Computed values

At the r²SCAN level, ZrMnNiSi2 in I-4m2 shows a DOS at the Fermi level of 0.55 per eV per atom.
At the r²SCAN level, Bi<sub>3</sub>CoZr<sub>5</sub> in P6<sub>3</sub>/mcm shows a DOS at the Fermi level of 0.64 per eV per atom.
At the r²SCAN level, Ni<sub>6</sub>Si<sub>2</sub>Zr<sub>3</sub> in Im-3m shows a DOS at the Fermi level of 0.78 per eV per atom.
According to r²SCAN, CuMg<sub>2</sub>Si in Amm2 has a DOS at the Fermi level of 0.29 per eV per atom.